Calculated properties

(110)-oriented tetragonal La2ScAg surface (P4mm, tetragonal), film 20.1 angstroms in thickness | DFT (PBEsol) | workfunction 3.09 eV
(101)-oriented tetragonal Ba3Ni2O6 surface (I4/mmm, tetragonal), film 11.4 angstroms in thickness | r2SCAN meta-GGA | surface energy per unit area 0.71 J/m^2
monoclinic TaNb4Ge3 (C2/c, monoclinic), neutral Nb on the Ta site (Nb_{Ta}), 32-atom cell, μi = μi(pure element) | DFT (PBEsol) | formation energy E_f -0.16 eV
(010)-oriented monoclinic OsBiSe surface (P21/c, monoclinic), film 12.8 angstroms in thickness | HISS | calculated min. direct gap 1.048 eV
L12 PtNi3 (Pm-3m), Fe substituting for Pt, 1 in 8 | r2SCAN meta-GGA | mean density of states in a window of roughly ±0.4 eV centred on EF 1.018 states/eV per atom | spin polarization around the Fermi energy -67.90 % | total magnetization of the cell 24.6 μ_B | maximum site-projected spin moment 3.232 μ_B
orthorhombic Cs4BaCaCl4IBr3 (Amm2, orthorhombic) | HSE06 hybrid DFT (remark: doubtful: the cell and its end members may not have kept one structure) | mixing energy relative to Cs4Ca2Cl4IBr3 and Cs4Ba2Cl4IBr3 in the Amm2 structure -3.021 meV atom⁻¹
(11-20)-oriented hexagonal ScZrSnC surface (P63mc, hexagonal), film 6.7 angstroms in thickness | DFT (PBEsol) | mean density of states in a window of roughly ±0.2 eV centred on EF 0.685 states/eV per atom
Al12GeP7As2Sb2 (P1), far pair | HSE06 hybrid DFT | calculated width of the largest electronic gap close to EF 0.881 eV | calculated HOMO-LUMO energy gap ΔEHL 0.000 eV